{"compound": "P-3m1 Hf2N2S(0001) on Pnnm RuAs2(010)", "method": "r2SCAN+rVV10 with HSE06 band edges", "barrier height for holes going from Hf2N2S to RuAs2 [eV]": -0.737, "barrier height for electrons going from RuAs2 to Hf2N2S [eV]": 0.0147}
{"compound": "In (110) [I4/mmm] on an Ir2P (111) [Fm-3m] substrate, fit 4", "method": "r2SCAN+rVV10", "work of separation [J/m2]": 2.57, "shortest film–substrate distance [Å]": 2.69, "contact potential difference (CPD) [eV]": -0.919}
{"compound": "C (110) [Fd-3m] on an YNiSb (110) [F-43m] substrate", "method": "r2SCAN+rVV10", "shortest film–substrate distance [Å]": 2.09}
{"compound": "Li3P (10-10) [P63/mmc] on a CdSe (111)A [F-43m] substrate", "method": "r2SCAN+rVV10", "work of separation [J/m2]": 1.01, "shortest film–substrate distance [Å]": 2.45, "dipole potential step across the interface [eV]": -1.45}